Simulation summary

1. AgNi3SbSn2 [#8], (100) biaxial strain, ε = -3%: DFT (PBEsol) density of states within about 0.2 eV of the Fermi level 0.477 states/eV per atom, energy relative to the unstrained cell 15.58 meV/atom, mean in-plane stress, positive in tension -4.708 GPa
2. CaCd4Pd2Si2Sr [#5]: r2SCAN meta-GGA density of states within about 0.2 eV of the Fermi level 0.471 states/eV per atom